Calculated properties

Calculations on I atom adsorption on the (0001) surface of Ru (No. 194) (close-packed B step with a triangular microfacet, on unreconstructed stepped (011̄9) with terraces averaging 10.5 Å wide between alternating A- and B-type steps, one I every 8.1 Å along the step) with PBEsol (remark: the same calculation in r2SCAN+rVV10 missed its lab check) yield an energy gain on moving from the preferred terrace site to the preferred step site (positive if more stable at the step) of 0.18 eV, a change in step formation energy per unit length when I moves from a terrace site to a step site of -22 meV/Å, a dilute-limit Boltzmann estimate of log10(best step site occupancy/best terrace site occupancy) at 25 °C of 3.0, a dilute-limit Boltzmann estimate of log10(best step site occupancy/best terrace site occupancy) at 200 °C of 1.9 and a dilute-limit Boltzmann estimate of log10(best step site occupancy/best terrace site occupancy) at 400 °C of 1.3.
Calculations on the solute Ge on the (111) surface of Cu (Fm-3m) (unreconstructed, with the A step (close-packed, with a square microfacet), on the vicinal (557) surface with terraces 12.4 Å wide, one Ge per 7.6 Å of step) with RPBE on rescaled PBEsol geometries (remark: the same calculation in r2SCAN+rVV10 missed its lab check; sensitive to the k-mesh) yield an energy gain on moving from the preferred terrace site to the preferred step site (positive if more stable at the step) of 0.11 eV, a change in step formation energy per unit length when Ge moves from a terrace site to a step site of -14 meV/Å, a dilute-limit Boltzmann estimate of log10(best step site occupancy/best terrace site occupancy) at 25 °C of 1.9, a dilute-limit Boltzmann estimate of log10(best step site occupancy/best terrace site occupancy) at 200 °C of 1.2 and a dilute-limit Boltzmann estimate of log10(best step site occupancy/best terrace site occupancy) at 400 °C of 0.8.